Compound; Case; Theory; Remark; E_ads of the molecule (negative = bound) [eV]
Ru(0001)-(2×2)-O (0.25 ML, hcp sites); HfCl4 adsorbed, 1.01 nm² cell; RPBE//r2SCAN+rVV10; not checked against measurements; -0.33
amorphous SiO2 with 4.1 OH/nm²; "HfCl4 adsorbed on a full inhibitor layer of benzotriazole (bound by benzotriazole + OH* → C6H4N3* + H2O; 2.1 per nm²), 1.45 nm² cell"; rev-vdW-DF2//r2SCAN+rVV10; "not checked against measurements; one patch of a glass that a learned potential made; the slab has a lower form"; -0.91
OH/NH-covered β-Si3N4(0001), with 6.0 OH nm⁻² and 6.0 NH nm⁻²; "HfCl4 adsorbed on a full inhibitor layer of (dimethylamino)trimethylsilane (bound by SiMe3(NMe2) + H* → SiC3H9* + C2H7N; 2.0 per nm²), less one molecule per cell,, 1.50 nm² cell"; ωB97M-V//r2SCAN+rVV10; "not checked against measurements; includes a rearrangement of the surface; the slab has a lower form"; -1.93
amorphous Al2O3 with 7.2 OH/nm²; "bis(ethylcyclopentadienyl)ruthenium adsorbed on a full inhibitor layer of (dimethylamino)trimethylsilane (bound by SiMe3(NMe2) + H* → SiC3H9* + C2H7N; 2.7 per nm²), less one molecule per cell,, 1.11 nm² cell"; optB88-vdW//r2SCAN+rVV10; "not checked against measurements; one patch of a glass that a learned potential made; the slab has a lower form"; -1.22
bare W(110); "MoOCl4 adsorbed on a full inhibitor layer of 3-hexyne (bound by hexyne → C6H9* + ½ H2; 3.4 per nm²), less one molecule per cell,, 1.48 nm² cell"; rev-vdW-DF2//r2SCAN+rVV10; not checked against measurements; -2.80
clean (110) facet of Mo; tetrakis(dimethylamido)zirconium adsorbed, 1.12 nm² cell; optB88-vdW//r2SCAN+rVV10; "not checked against measurements; crowded by its periodic images"; -3.41